{"formula": "Nb8RuIr3Co12", "sg": "#166", "xc": "SevenNet-l3i5 (machine-learned potential)", "elastic constant C44 [GPa]": 58.16, "highest zone-centre vibration of the computed cell [cm⁻¹]": 318.6, "Poisson's ratio (Hill average)": 0.377, "longitudinal speed of sound in a polycrystal [km/s]": 5.572, "transverse speed of sound in a polycrystal [km/s]": 2.473, "elastic Debye temperature [K]": 347.7}
{"formula": "ZrNb3N4", "sg": "#187", "xc": "SevenNet-0 (machine-learned potential)", "elastic constant C44 [GPa]": 128.2, "Poisson's ratio (Hill average)": 0.357, "longitudinal speed of sound in a polycrystal [km/s]": 7.415, "transverse speed of sound in a polycrystal [km/s]": 3.494, "elastic Debye temperature [K]": 523.2}